Calculated properties

At the HSE06 level, GaAlNSb (Pmc21) shows a DOS near EF (about ±0.2 eV) of 0.137 states/eV per atom, a Hill-averaged shear modulus GH of 46.07 GPa, a VRH Young's modulus of 118.6 GPa, a Hill-averaged Poisson ratio of 0.287, an isotropic aggregate VP of 5.402 km s⁻¹ and an aggregate shear-wave velocity VS of 2.952 km s⁻¹.
At the WC level, the calcium zinc silicide CaZnSi3 (I4mm) shows a DOS near EF (about ±0.2 eV) of 0.285 states/eV per atom.
According to MS-B86bl, In3Al2N4As (R3m) (-3% biaxial strain in the (10-10) plane) has a DOS near EF (about ±0.2 eV) of 0.053 states/eV per atom.
At the r2SCAN+rVV10 level, the Ta-Rh-Ni compound TaRhNi4 (F-43m) (+0.75% biaxial strain parallel to (001)) shows a DOS near EF (about ±0.2 eV) of 1.030 states/eV per atom, a strain energy per atom of 1.930 meV/atom and an average in-plane normal stress (+ tensile, − compressive) of 3.339 GPa.
At the LAK level, the Co-Pt-Ni compound CoPt2Ni (P2/m) (-1.2% biaxial strain parallel to (001)) shows a DOS near EF (about ±0.2 eV) of 0.416 states/eV per atom, an average Fermi velocity of 5.835 10⁵ m/s, a near-EF spin polarization of -29.51 % and a largest on-site spin moment of 2.143 μB.
At the PBEsol level, BaAuIn3 (I4mm) (+2% biaxial strain in the (110) plane, other dimensions held) shows a DOS near EF (about ±0.2 eV) of 0.412 states/eV per atom, a strain energy per atom of 7.837 meV/atom and an average in-plane normal stress (+ tensile, − compressive) of 2.200 GPa.
According to PBEsol, the Au-Mg-Cu compound AuMgCu2 (P4/mmm) has a DOS near EF (about ±0.2 eV) of 0.312 states/eV per atom, an average Fermi velocity of 9.561 10⁵ m/s, a Hill-averaged shear modulus GH of 44.78 GPa, a VRH Young's modulus of 119.8 GPa, an elastic tensor component C11 of 158.4 GPa and an elastic tensor component C12 of 107.3 GPa.
According to mBEEF, the Lu-Al compound Lu3Al (Pm-3m) has a DOS near EF (about ±0.2 eV) of 0.805 states/eV per atom and an average Fermi velocity of 4.235 10⁵ m/s.
At the r²SCAN level, the Pt-Cu-Al compound PtCuAl2 (I4/mmm) shows a DOS near EF (about ±0.2 eV) of 0.206 states/eV per atom, an average Fermi velocity of 11.81 10⁵ m/s, a ħω_p (directional average) of 7.407 eV, an intraband plasma energy for polarisation parallel to the basal plane of 7.372 eV, an unscreened plasma frequency along c of 7.475 eV and a directionally averaged resistivity–mean free path product of 10.71 10⁻¹⁶ Ω m².
At the PBEsol level, HfTiCSb (P-6m2) shows a DOS near EF (about ±0.2 eV) of 0.560 states/eV per atom, a Hill-averaged shear modulus GH of 63.10 GPa, a VRH Young's modulus of 166.1 GPa, an elastic tensor component C11 of 204.9 GPa, an elastic tensor component C12 of 139.5 GPa and an elastic tensor component C13 of 103.2 GPa.
At the HSE06 level, the Ir-Ag compound IrAg7 (Fm-3m) shows a DOS near EF (about ±0.2 eV) of 0.301 states/eV per atom.
At the LDA level, the barium copper arsenide BaCu4As2 (Cmmm) (at p = 5 GPa) shows a DOS near EF (about ±0.2 eV) of 0.370 states/eV per atom.
At the r²SCAN level, the V-Pd compound V2Pd3 (I4/mmm) shows a DOS near EF (about ±0.2 eV) of 0.968 states/eV per atom.
According to r2SCAN+rVV10, the chromium iridium telluride CrIrTe (Cmcm) has a DOS near EF (about ±0.2 eV) of 0.357 states/eV per atom.
According to PBEsol, the copper vanadium sulfide Cu2VS4 (P-42m) (+2.4% biaxial strain parallel to (001)) has a DOS near EF (about ±0.2 eV) of 0.761 states/eV per atom.
According to r²SCAN, the Ta-Zn-Ga-Mg compound TaZnGaMg (I-4m2) has a DOS near EF (about ±0.2 eV) of 0.779 states/eV per atom, an average Fermi velocity of 3.310 10⁵ m/s, a ħω_p (directional average) of 4.210 eV, an intraband plasma energy for polarisation parallel to the basal plane of 3.738 eV, an unscreened plasma frequency along c of 5.024 eV and a directionally averaged resistivity–mean free path product of 11.16 10⁻¹⁶ Ω m².
According to GFN1-xTB (tight binding), TiMoSSe3 (P3m1) (+1.6% biaxial strain parallel to (0001)) (remark: doubtful: it relaxed to a cell whose proportions differ from the given one's by over 8%) has a DOS near EF (about ±0.2 eV) of 0.667 states/eV per atom, a strain energy per atom of 4.775 meV/atom and an average in-plane normal stress (+ tensile, − compressive) of 2.261 GPa.
According to mBEEF, the zirconium aluminum oxide Zr2AlO (P63/mmc) has a DOS near EF (about ±0.2 eV) of 0.587 states/eV per atom.
At the HSE06 level, the Ti-Rh-Al compound TiRhAl2 (P4mm) shows a DOS near EF (about ±0.2 eV) of 0.492 states/eV per atom and an average Fermi velocity of 3.927 10⁵ m/s.
According to N12, Al3BP3Sb (P3m1) has a DOS near EF (about ±0.2 eV) of 0.152 states/eV per atom.
According to SG4, the barium gallium germanide BaGa4Ge3 (P4/mmm) has a DOS near EF (about ±0.2 eV) of 0.339 states/eV per atom.
At the PBEsol level, the manganese germanide Mn3Ge (Fm-3m) (remark: doubtful) shows a DOS near EF (about ±0.2 eV) of 0.740 states/eV per atom, an average Fermi velocity of 1.918 10⁵ m/s, a near-EF spin polarization of 85.98 % and a largest on-site spin moment of 2.557 μB. When Mn3Ge (D0_19, P63/mmc) is measured, the ordered moment is 2.4 μB (for Mn, 77 K, composition Mn3.4Ge).
At the HSEsol level, Mg2Zr2Au2AgZn (P-4m2) shows a DOS near EF (about ±0.2 eV) of 0.224 states/eV per atom.
At the LDA level, the hafnium tungsten vanadium carbide HfW2VC4 (P4/mmm) (at the lattice parameters of HfTa2VC4) shows a DOS near EF (about ±0.2 eV) of 0.485 states/eV per atom.
According to HSE06, the strontium silver gallium sulfide SrAg2GaS4 (I-42m) has a DOS near EF (about ±0.2 eV) of 0.313 states/eV per atom.
According to OFR2, the Sc-Ta-Ru compound ScTa2Ru3 (P4/mmm) (at the lattice parameters of LaTa2Ru3) has a DOS near EF (about ±0.2 eV) of 0.669 states/eV per atom.
According to r2SCAN+SOC, the W-Cu compound WCu5 (P-62m) (at the lattice parameters of WRu5) has a DOS near EF (about ±0.2 eV) of 0.410 states/eV per atom.
According to BEEF-vdW, Hf2V2C3N (Pmmm) (at the lattice parameters of Hf2Ta2C3N) has a DOS near EF (about ±0.2 eV) of 0.445 states/eV per atom.
According to r²SCAN, the Fe-Rh-In compound FeRh2In (P4/mmm) (at p = 12 GPa) has a DOS near EF (about ±0.2 eV) of 0.577 states/eV per atom, an average Fermi velocity of 3.307 10⁵ m/s, a near-EF spin polarization of -45.66 % and a largest on-site spin moment of 3.422 μB.
At the LAK level, the nickel tin nitride Ni3SnN (Pm-3m) (-3% biaxial strain parallel to (111)) shows a DOS near EF (about ±0.2 eV) of 0.506 states/eV per atom, a strain energy per atom of 8.534 meV/atom and an average in-plane normal stress (+ tensile, − compressive) of -4.012 GPa.
According to rev-vdW-DF2, the scandium titanium ruthenium nitride ScTi2RuN (I4/mcm) has a DOS near EF (about ±0.2 eV) of 0.942 states/eV per atom.
According to vdW-DF-cx, the Sr-Ag-Al compound SrAg2Al (R3m) has a DOS near EF (about ±0.2 eV) of 0.556 states/eV per atom and an average Fermi velocity of 6.353 10⁵ m/s.